First-principles data

[HSE06 on r²SCAN geometries] a-Ga-Zn-O (cation ratio Ga:Zn = 1:2), O atom (bonded to 1 Ga and 3 Zn; 2.59 Å from the defect) at interstitial H (charge +1; as a hydroxyl; nearest metals Zn at 2.3 Å, Zn at 2.4 Å, Ga at 2.6 Å, Zn at 2.7 Å and Zn at 3.1 Å) (remark: such values missed their lab check; a learned potential made the glass; includes a lasting rearrangement of the glass; the sign means little, as η is near 1): nuclear quadrupole coupling constant C_Q of ¹⁷O = 2.72 MHz
[PBEsol on HSE06 geometries] 4H-SiC in P63mc, Al on Si's site next to O on C's site, 4H polytype, charge 0, spin 1/2, on the hexagonal site of C and the quasi-cubic site of Si, about C1 symmetry, nucleus: C with 4 Si at 1.87 to 1.89 Å, 4.6 Å from the atom with the most spin: isotropic HFCC for ¹³C = 19.8 MHz, dipolar ¹³C hyperfine coupling constant T (A∥ = a_iso + 2T) = 1.59 MHz, spin density integrated over the atom's Voronoi cell = 0.018 electrons
[r2SCAN] an extra Nb atom in amorphous Ti37Al27C36, relaxed from the largest voids, mean over sites (remark: this method missed its lab check; a learned potential made the glass; an estimate, as the glass settled further at some sites; other atoms move most in some hops; single hops understate the barrier to diffusion): saddle-point solution energy of the lowest-barrier hop vs. bulk Nb = 1.36 eV
[HSE06 on r²SCAN+rVV10 geometries] P42/nmc tetragonal HfO2, Ca on 6.25% of cation sites, compensating O vacancies on 3.12% of O sites, clamped to the polar phase's (001) plane at -2% biaxial strain, in its own lowest orientation, one quasi-random Hf30Ca2O62 cell (remark: not checked against measurements; the tetragonal cell is distorted, and is tetragonal only on average): highest occupied electronic level measured from that of the polar Pca2_1 film, with energies lined up at the anions = 0.12 eV, lowest unoccupied level relative to that of the polar Pca21 film, aligned at the anions = 0.64 eV
[r²SCAN+rVV10] van der Waals heterostructure of monolayer SnSe2 on polar monolayer Al2Se3 (α-In2Se3 structure), 1×1 on 1×1 cells, the polar layer strained to fit, the polar layer's dipole away from SnSe2, which lies on its sixfold side (remark: not checked against measurements): interlayer binding energy = 15.68 meV Å⁻², vertical distance between the nearest atomic planes of adjacent layers = 3.200 Å, step in the planar-averaged electrostatic potential, upper vacuum minus lower = -1.945 V, number of electrons transferred per unit area from the polar layer to SnSe2 = 1.88 ×10¹² cm⁻²
[rev-vdW-DF2] NiCp(NO) adsorbed on Ni/Si-terminated NiSi(111) precovered with 2.6 N(CH3)2 per nm², 1.16 nm² cell (remark: the layer rearranges into a higher form than its reference, and a lower one may exist; an adsorbed state may be short-lived): minimum adsorbate–surface Ni–Si distance = 2.28 Å, minimum adsorbate–surface N–Si distance = 1.78 Å, minimum adsorbate–surface N–Ni distance = 2.16 Å, minimum adsorbate–surface O–Si distance = 1.71 Å, maximum Ni–C bond distance in the adsorbate = 2.25 Å, d_max(C-C) within the adsorbate = 1.44 Å
[r²SCAN+rVV10] slab model of the tetragonal HfO2 (101) surface (P42/nmc, free-standing, 5 cation layers), indexed on a 3.6 × 3.6 × 5.2 Å cell, with 5 H2O taken up on each face per 45 Å² cell (remark: not checked against measurements; it may have no barrier to the lower form; only metastable): average metal–OH bond length of surface μ_3-OH = 2.29 Å, mean QTAIM charge of surface OH with 3 nearest-neighbour cations = -0.69 e
[rev-vdW-DF2] chlorinated α-Al2O3(0001), with 5.1 terminal Cl and 5.1 bridging OH per nm², band of the bend of OH bonded to three Al (mixed with the antisymmetric Al-O stretch of OH bonded to three Al; the lower in wavenumber of 2 such; 7 modes per cell), 1.4 nm² cell (remark: not checked against measurements; less sure, as it couples to atoms that were held): I_IR per cell (E ⊥ surface) = 230 km/mol
[RPBE on r²SCAN geometries] MoC in P-6m2, Os migration by the vacancy mechanism, on C's site, paired with a vacancy of C, rich limits set by the pure elements or spontaneous vacancies, ignoring other compounds (remark: the same calculation in r2SCAN missed its lab check; diffusion in real samples may be far faster): activation energy of diffusion with equilibrium vacancies, Mo-rich = 3.15 eV, activation energy of diffusion with equilibrium vacancies, C-rich = 3.52 eV
[HSE06] h-BN in P63/mmc, B on N's site next to interstitial H, at the measured lattice, charge 0, spin 1/2, about Cs symmetry, nucleus: B with 2 N at 1.43 to 1.44 Å and 1 B at 1.59 Å, 1.59 Å from the atom with the most spin, mean of 2 alike: C_Q(¹¹B) = 4.51 MHz, electric field gradient asymmetry parameter = 0.34, spin density integrated over the atom's Voronoi cell = 0.026 electrons, integrated s spin density inside the atomic PAW sphere = -0.003 electrons, l = 1 component of the spin population in the atom's PAW sphere = 0.003 electrons
[r²SCAN on r²SCAN+rVV10 geometries] amorphous Hf2Si2O5N2 network, reaction Hf-N + H2 → Hf-H + H-N of one molecule with one Hf-N bond, at one 2.41 Å bond picked as typical, with the attacked Hf bonded to 5 O and 3 N, and the leaving N to 2 Si and 2 Hf at angles of 90°, 97° and 129° to the bond (remark: not checked against measurements; a learned potential made the glass; the search is unsure in glasses with a metal): energy of the pre-reaction complex relative to the gas-phase molecule and the bare glass = 0.57 eV
[r²SCAN on HSE06 geometries] m-zirconium oxide, substitutional Y on the Zr site, charge 0, spin 1/2, about C1 symmetry, nucleus: O with 3 Zr at 2.06 to 2.18 Å, 2.68 Å from the atom with the most spin (remark: a lower, rearranged state exists; in a test radical the isotropic part was over 25% off the all-electron value): isotropic hyperfine interaction with the oxygen-17 nucleus = -14.1 MHz, anisotropic ¹⁷O hyperfine coupling constant b (A∥ = a + 2b) = -13.8 MHz
[PBEsol] Si0.5Ge0.5(001)-(2×1) with all other surface sites capped by H, band of the symmetric Ge-H stretch of GeH3 bonded to Si (2 modes per cell) at the reacting site after the step Ge2H6(g) → GeH3* + GeH3* (at the two atoms of one dimer (bare Si and bare Si)), 2.5 nm² cell (remark: the product may have lower forms): avg. bond length (stretching bonds) = 1.538 Å
[PBEsol] clean Al(111), band of the antisymmetric Mo-Cl stretch of Cl bonded to Al and Mo (mixed with the antisymmetric Al-Mo stretch of Mo bonded to four Al and four Cl; Al-Cl stretch of Cl bonded to Al and Mo; one mode per cell) at the reacting site after the step MoCl5 → MoCl4* + Cl*, 1.1 nm² cell (remark: the product may have lower forms): avg. bond length (stretching bonds) = 2.404 Å
[DD-r²SCAN] rutile germanium oxide, substitutional Sb on the Ge site adjacent to a missing Ge atom, in its lowest form at each charge (remark: the supercell may bias an open shell's anisotropy; not checked against measurements): ∂E^f/∂ε_biax, (001) plane, tensile ε > 0, q = -2, E_F = VBM = -362 meV/%, lowest slope of formation energy vs. tensile strain among defect orientations, uniaxial stress along [100], charge -2, Fermi level at the valence band maximum = -107 meV/%, formation energy change per unit tensile strain under [100] uniaxial stress, highest value over orientations, q = -2, E_F at the valence band maximum = -82 meV/%
[r2SCAN] amorphous In-Ga oxide (In:Ga = 1:5), 13 non-hydroxyl O atoms (those within 4 Å of the defect) at interstitial H (charge +1; as a hydroxyl; nearest metals Ga at 2.4 Å, Ga at 2.5 Å, Ga at 2.6 Å, Ga at 2.8 Å and Ga at 3.1 Å) (remark: not checked against measurements; a learned potential made the glass; includes a lasting rearrangement of the glass; without the cell's charged background, about 0.2 eV higher per unit of positive charge): initial-state ⟨E_B(defect) − E_B(no defect)⟩ for the O 1s level of the same atoms = -0.06 eV